Simulation summary

gas-phase ion-pair formation e⁻ + MoCp2(OMe) → MoCp(OMe)⁺ + Cp⁻ + e⁻ by B2GP-PLYP-D3(BJ)//ωB97X-D3(BJ) (remark: not checked against measurements) -> thermochemical threshold energy at 0 K 7.49 eV
interstitial H near the SiO2/4H-SiC interfaces on both polar faces, 1.5 Å into the amorphous SiO2 from interface 2, the C face, (000-1), of 4H-SiC against SiO2, bonded to 2 O at charge +1, bonded to 1 O at charge -1 by HSE06 (remark: one site in one model; includes a wider rearrangement of the stack; the H stays a proton, with its electrons on the stack's own atoms; not converged with the cell's size; its depth differs with its charge; this method missed its lab check) -> effective correlation energy U (charge 0) -0.85 eV